Simulation summary

Compound	Symmetry	Theory	K0 [GPa]
Ni2TiSi2	I4/mmm	DFT (PBEsol)	181
Pt2ScSi2	C2/m	DFT (PBEsol)	171